{"compound": "layered hexagonal (held flat) GaN with Sr on 8.33% of the cation sites and Hf on 8.33% of the cation sites", "system": "stress-free, one quasi-random Ga40Sr4Hf4N48 cell", "method": "r2SCAN+rVV10", "average Bader charge of Ga [e]": 1.66, "average Bader charge of Sr [e]": 1.41, "average Bader charge of Hf [e]": 2.39, "average Bader charge of N [e]": -1.70}
{"compound": "Ge–O bond cleavage in the germanium silicate cluster model GeF3–OSi(OH)3 by aqueous H2O2 with the reagent's O–O bond left intact", "system": "3 additional explicit H₂O, etchant at 1 mol L⁻¹, associative reaction path", "method": "ωB97M-V/SMD//B3LYP-D4", "remark": "this method missed its lab check; the change with temperature is unreliable; counts from a minimum that may not be reached", "overall free-energy barrier ΔG‡ (80 °C, largest climb from the reactants or any earlier minimum, even an off-pathway one) [kJ mol⁻¹]": 47.1, "decadic logarithm of the Eyring–Polanyi rate per bond in s⁻¹ at 80 °C with etchant at 1 mol dm⁻³": 5.9}
{"compound": "In-Ga-Zn oxide (amorphous, 1:1:4 metal atomic ratio)", "system": "H atom (of a hydroxyl; nearest O at 1.025 and 1.54 Å; its O has Zn at 2.01 Å (which has 4 O), Zn at 2.06 Å (3 O), Zn at 2.08 Å (5 O)) at interstitial H (charge -1; as a hydroxyl; nearest metals Zn at 2.3 Å, Zn at 2.5 Å, Zn at 2.5 Å, Zn at 2.6 Å and Zn at 2.9 Å)", "method": "LAK on r2SCAN geometries", "remark": "such values missed their lab check, which had only other elements; a learned potential made the glass; metals trap two of the electrons, and in HSE06 such forms are almost never as stable as charge +1; includes a lasting rearrangement of the glass", "nuclear quadrupole coupling constant C_Q of ²H [MHz]": 0.138, "EFG asymmetry parameter η": 0.04}
{"compound": "Ge(111), with one Cl on each top Ge atom, after adsorbing 6.4 Cl per nm²", "system": "removal of one surface atom as GeCl3(g), 1.25 nm² cell", "method": "HSE06//r2SCAN+rVV10", "remark": "not checked against measurements; a rebuilt layer, which a real surface needn't reach; an upper bound", "ΔE_rem (minimum over sites found, any ligands supplied by the surface) [eV]": 1.83}
{"compound": "Pd_Cu in CuAl2(001) (θ phase, Al-terminated, site depth 3.5 Å)", "method": "RPBE on rescaled rev-vdW-DF2 geometries", "remark": "the same calculation in rev-vdW-DF2 missed its lab check on pure metals", "energy to replace one copper atom with palladium using the elemental solids as reservoirs [eV]": -1.21}
{"compound": "bare, unpassivated (100) TiN", "system": "surface Ti atom (bonded to 5 N, and to F of the adsorbate; level with the adsorbate-free surface's top heavy atom; one of 4 alike) beside intact adsorbed TiF4, at a coverage of 0.86/nm²", "method": "RPBE ΔSCF on r2SCAN+rVV10 geometries", "remark": "its lab check passed, but had no case like this; its calibration, in a metal, may not carry over", "Ti 2p3/2 core-level binding energy (CLBE, Fermi-level reference, aligned to one measured peak) [eV]": 454.91}
{"compound": "zinc-blende gallium monophosphide", "space_group": "F-43m", "system": "O–Si defect pair (O(P)–Si(Ga)), charge -1, spin 1/2, about C1 symmetry, nucleus: Ga with 4 P at 2.37 to 2.39 Å, 4.25 Å from the atom with the most spin", "method": "DD-PBE0 on HSE06 geometries", "remark": "this charge is never the stable one; the isotropic part lacks core polarization", "Fermi contact term for ⁶⁹Ga [MHz]": 192, "⁶⁹Ga anisotropic hyperfine parameter b (A∥ = a + 2b) [MHz]": 4.49}
{"compound": "MgO", "space_group": "Fm-3m", "system": "N on O's site, net spin 0 μB at charge +3 and 1 μB at charge +2", "method": "DD-r2SCAN", "remark": "it has rearranged away from the named sites; a lower electronic state was found; one charge is never the lowest (negative U); such values missed their lab check", "classical (Franck-Condon) emission energy for radiative electron capture at charge +3 [eV]": 2.39, "vertical photoionisation energy for hole release from charge state +3 [eV]": 6.23}
{"compound": "amorphous In-Zn oxide (In:Zn = 1:3)", "system": "In atom (bonded to 4 O; 3.66 Å from the defect) at an O vacancy with one H 2.5 Å away (charge -1; as H on metal; the missing O was bonded to 1 In and 3 Zn; the metals nearest to the vacant site are Zn at 1.5 Å, Zn at 1.7 Å, In at 2.1 Å, Zn at 2.1 Å and Zn at 3.1 Å)", "method": "DFT (r2SCAN)", "remark": "such values missed their lab check, which had only other elements; a learned potential made the glass; it may ionize in a larger cell; metals trap two of the electrons, and in HSE06 such forms are almost never as stable as charge +1; the sign means little, as η is near 1", "nuclear quadrupole interaction constant C_Q(¹¹⁵In) [MHz]": -158, "EFG asymmetry parameter η": 0.92}
{"compound": "zinc-blende SiGe", "system": "Ta incorporated on the Si sublattice (Ta(Si)), an ordered alloy, charge 0, spin 1/2, about D2d symmetry, nucleus: Si with 4 Ge at 2.39 to 2.40 Å, 7.87 Å from the atom with the most spin, mean of 8 alike", "method": "r2SCAN on HSE06 geometries", "remark": "the isotropic part lacks core polarization", "isotropic ²⁹Si hyperfine parameter A_iso [MHz]": -2.26, "anisotropic HF interaction constant b for ²⁹Si (defined by A∥ = a + 2b) [MHz]": 0.11}
{"compound": "substitutional V on the Ru site in amorphous Ru50Zr50", "system": "sample mean, one value per site", "method": "RPBE on r2SCAN geometries", "remark": "not checked against measurements; a learned potential made the glass; some hops end in hardly any well; sites were chosen for an easy hop of the host's atom", "activation barrier for a jump into an adjacent vacant Ru site [eV]": 1.19}
{"compound": "Ba-doped monoclinic Hf0.25Zr0.75O2 (P21/c) with Ba on 3.12% of cation sites and charge-compensating vacancies on 1.56% of O sites", "system": "zero pressure, one Zr24Hf7BaO63 SQS", "method": "r2SCAN+rVV10", "remark": "not checked against measurements", "bulk modulus (Voigt–Reuss–Hill average) [GPa]": 164, "VRH shear modulus [GPa]": 92}
{"compound": "Si(100)-(2×1), with one I on each dimer atom", "system": "etch step (*Si)2(*SiI)SiI + H2O(g) → (*Si)2(*SiI)Si(OH) + HI(g) (H2O replacing I), 1.18 nm² cell", "method": "r2SCAN+rVV10", "remark": "includes the strain of a crowded layer", "d(Si–O) of the new bond in the product [Å]": 1.64}
{"compound": "Si DB with Si_2O backbonding near the SiO2/Si(001) interface", "system": "1.2 Å into the Si from interface 1, total charge 0, reaction: Si-H + HCl → Si-Cl + H2", "method": "r2SCAN + harmonic transition-state theory", "remark": "one path at one site in one model; only H's modes are counted; no tunnelling; not checked against measurements", "H/D KIE for the reverse step at 125 °C": 1.5, "H/D KIE for the reverse step at 400 °C": 1.7}
{"compound": "3C-carborundum", "space_group": "F-43m", "system": "Be incorporated on the Si sublattice (Be(Si)), 3C polytype, charge 0, spin 1, about C2v symmetry", "method": "r2SCAN on HSE06 geometries", "remark": "such values missed their lab check; not corrected for spin contamination", "electron spin dipole-dipole part of the fine-structure parameter D [MHz]": 1805, "unsigned ZFS E value (electron spin dipolar term only) [MHz]": 490}
{"compound": "monoclinic HfO2", "space_group": "P21/c", "system": "Sc on Hf's site next to a vacancy of O, on the O site with 3 Hf neighbours at a mean 2.08 Å, net spin 1 μB at charge +2 and 0 μB at charge +1", "method": "hybrid DFT (HSE06)", "remark": "such energies were too low in their lab check", "classical (Franck-Condon) emission energy for radiative electron capture at charge +2 [eV]": 4.01}